Calculated properties

trigonal ordered TiMoS₃.₅Te₀.₅ (space group P3m1, trigonal), Bi substituting for Ti (3-fold site), sublattice concentration 1/8 | r2SCAN meta-GGA (remark: doubtful) | total spin magnetic moment of the cell: 1.27 μB
trigonal Cs₂NaMnH₆ (cesium sodium manganese hydride) (space group P3̄m1, trigonal), neutral vacant Mn site, periodic cell with 60 atoms | r2SCAN+rVV10 | total spin magnetic moment of the cell: 13 μB | largest local spin magnetic moment μ_spin: 2.586 μB
rhombohedral Cr₃GaHfSe₈ (chromium gallium hafnium selenide) (space group R3m, rhombohedral), neutral vacant Se site (next to 2 Cr and 1 Hf), periodic cell with 26 atoms | r2SCAN meta-GGA (remark: doubtful: the moment doesn't fit the electron count, so bands are partly filled on this k-mesh) | total spin magnetic moment of the cell: 19.49 μB | largest local spin magnetic moment μ_spin: 3.446 μB
trigonal Ba₃SrNb₂O₉ (barium strontium niobium oxide) (space group P3̄m1, trigonal), Hf substituting for Nb, sublattice concentration 1/4 | r2SCAN+D3(BJ)-ATM | total spin magnetic moment of the cell: 1 μB | largest local spin magnetic moment μ_spin: 0.297 μB
Mg2Cd3ZnSe6 (space group Cm), neutral Mg vacancy (site 2 of 2), 36-atom cell | r2SCAN0 (remark: doubtful) | total spin magnetic moment of the cell: 2 μB
trigonal ordered Sc₀.₅Al₀.₅N (space group P3m1, trigonal), Ge substituting for Al (site 1 of 2), sublattice concentration 1/8 | DFT (PBEsol) (remark: doubtful) | total spin magnetic moment of the cell: 0.498 μB | largest local spin magnetic moment μ_spin: 0.059 μB
hexagonal Gd₅Sb₃ (gadolinium antimonide) (space group P6₃/mcm, hexagonal), neutral native Sb interstitial, periodic cell with 32 atoms | DFT (PBEsol) (remark: doubtful) | total spin magnetic moment of the cell: 147.6 μB
Mg3BN3 (space group P63/mmc), Hf substituting for Mg (3-fold site), 1 in 18 | DFT (PBEsol) (remark: doubtful) | total spin magnetic moment of the cell: 0.245 μB | largest local spin magnetic moment μ_spin: 0.018 μB
triclinic VMnMgP₂O₈F₂ (space group P1̄, triclinic), neutral vacant F site, periodic cell with 30 atoms | WC | total spin magnetic moment of the cell: 13 μB | largest local spin magnetic moment μ_spin: 4.440 μB
rhombohedral NiAg₂Cu₅ intermetallic (space group R3m, rhombohedral), Li substituting for Cu (site 2 of 5), doped with 5% lithium | WC (remark: doubtful) | total spin magnetic moment of the cell: 0.780 μB
Pb2SeTe (space group I41/amd), neutral Se-on-Pb antisite, 32-atom cell | r2SCAN meta-GGA (remark: doubtful: the moment doesn't fit the electron count, so bands are partly filled on this k-mesh) | total spin magnetic moment of the cell: 1 μB | largest local spin magnetic moment μ_spin: 0.344 μB
rocksalt ScN (space group Fm3̄m, cubic), Ru substituting for Sc, sublattice concentration 1/16 | rVV10 | total spin magnetic moment of the cell: 1 μB | largest local spin magnetic moment μ_spin: 0.552 μB
orthorhombic ordered Cs₂AuAs₀.₅Sb₀.₅ (space group Amm2, orthorhombic), Ge substituting for Sb, sublattice concentration 1/4 | DFT (PBEsol) | total spin magnetic moment of the cell: 1 μB | largest local spin magnetic moment μ_spin: 0.192 μB
ZrFe2Si (space group Fm-3m), Bi substituting for Si, 1 in 8 | r2SCAN+rVV10 (remark: doubtful: the moment doesn't fit the electron count, so bands are partly filled on this k-mesh) | total spin magnetic moment of the cell: 31.68 μB | largest local spin magnetic moment μ_spin: 2.412 μB
orthorhombic Rb₂Cu₂TiTe₄ (rubidium copper titanium telluride) (space group C222, orthorhombic), Zn substituting for Cu (site 2 of 2), sublattice concentration 1/8 | DFT (PBEsol) (remark: doubtful: the moment doesn't fit the electron count, so bands are partly filled on this k-mesh) | total spin magnetic moment of the cell: 0.547 μB | largest local spin magnetic moment μ_spin: 0.189 μB
tetragonal ordered Mg₀.₅Cd₀.₂₅Zn₀.₂₅S (space group I4̄2m, tetragonal), Ag substituting for Cd, sublattice concentration 1/5 | Hartree-Fock | total spin magnetic moment of the cell: 1 μB | largest local spin magnetic moment μ_spin: 0.605 μB
monoclinic Mn₄SnO₈ (manganese tin oxide) (space group C2/m, monoclinic), neutral vacant O site (site 2 of 3), periodic cell with 26 atoms | r2SCAN meta-GGA (remark: not the ground state) | total spin magnetic moment of the cell: 34 μB | largest local spin magnetic moment μ_spin: 4.244 μB
hexagonal Cd₃SeTe₂ (space group P6₃mc, hexagonal), Sb substituting for Te (site 2 of 2), sublattice concentration 1/12 | r2SCAN+D3(BJ) (remark: doubtful: the moment doesn't fit the electron count, so bands are partly filled on this k-mesh) | total spin magnetic moment of the cell: 0.536 μB | largest local spin magnetic moment μ_spin: 0.133 μB
davemaoite (CaSiO₃) (space group Pm3̄m, cubic), H substituting for O, sublattice concentration 1/24 | SCAN | total spin magnetic moment of the cell: 1 μB | largest local spin magnetic moment μ_spin: 0.188 μB
K2YSbS4 (space group P2/m), neutral Cu interstitial, 32-atom cell | PBEsol+U | total spin magnetic moment of the cell: 1 μB | largest local spin magnetic moment μ_spin: 0.206 μB
BeCd3Se4 (space group P-43m), Tl substituting for Cd, 1 in 12 | PBEsol+D3(BJ) (remark: doubtful: the moment doesn't fit the electron count, so bands are partly filled on this k-mesh) | total spin magnetic moment of the cell: 0.819 μB | largest local spin magnetic moment μ_spin: 0.143 μB
orthorhombic Ba₂HgS₃ (barium mercury sulfide) (space group Pnma, orthorhombic), P substituting for S (site 3 of 3), doped with 8.33% phosphorus | HLE17 | total spin magnetic moment of the cell: 1 μB | largest local spin magnetic moment μ_spin: 0.386 μB
tetragonal Mg₂AgAlTe₄ (magnesium silver aluminum telluride) (space group I4̄2m, tetragonal), Sb substituting for Te, sublattice concentration 1/20 | TM | total spin magnetic moment of the cell: 0.998 μB | largest local spin magnetic moment μ_spin: 0.218 μB
orthorhombic perovskite ZrSrO₃ (space group Pnma, orthorhombic), P substituting for O (site 2 of 2), doped with 8.33% phosphorus | r2SCAN meta-GGA | total spin magnetic moment of the cell: 1 μB | largest local spin magnetic moment μ_spin: 0.522 μB
hexagonal Bi₂Si₃O₉ (space group P6₃/m, hexagonal), Au substituting for Si, sublattice concentration 1/6 | DFT-LDA | total spin magnetic moment of the cell: 1 μB | largest local spin magnetic moment μ_spin: 0.259 μB
In3GaAl4As8 (space group Cm), neutral In vacancy (site 3 of 3), 32-atom cell | DFT-LDA (remark: doubtful: the moment doesn't fit the electron count, so bands are partly filled on this k-mesh) | total spin magnetic moment of the cell: 0.768 μB | largest local spin magnetic moment μ_spin: 0.435 μB
tetragonal WBaO₄, Cs substituting for Ba, sublattice concentration 1/4 | DFT (PBEsol) | total spin magnetic moment of the cell: 1 μB | largest local spin magnetic moment μ_spin: 0.092 μB
cubic Ba₂TiSnO₆ (barium titanium tin oxide) (space group Fm3̄m, cubic), neutral vacant Ti site, periodic cell with 40 atoms | r2SCAN+D3(BJ)-ATM | total spin magnetic moment of the cell: 4 μB | largest local spin magnetic moment μ_spin: 0.383 μB
hexagonal Al₃AsSb₂ (space group P6₃mc, hexagonal), neutral native Sb interstitial, periodic cell with 48 atoms | DFT (PBEsol) (remark: doubtful) | total spin magnetic moment of the cell: 0.100 μB | largest local spin magnetic moment μ_spin: 0.010 μB
rhombohedral RbLaTl₂I₆ (rubidium lanthanum thallium iodide) (space group R3, rhombohedral), Pb substituting for Tl (site 1 of 2), sublattice concentration 1/6 | rMS-RPBEl | total spin magnetic moment of the cell: 1 μB | largest local spin magnetic moment μ_spin: 0.318 μB
CdZn5SSe5 (space group Cm), neutral Zn vacancy (site 2 of 5), 36-atom cell | DFT-LDA (remark: doubtful) | total spin magnetic moment of the cell: 0.254 μB | largest local spin magnetic moment μ_spin: 0.071 μB
monoclinic ordered Ge₀.₆₈₇₅Si₀.₃₁₂₅ (space group Cm, monoclinic), neutral vacant Si site (site 3 of 5), periodic cell with 48 atoms | r2SCAN meta-GGA (remark: doubtful) | total spin magnetic moment of the cell: 0.222 μB | largest local spin magnetic moment μ_spin: 0.024 μB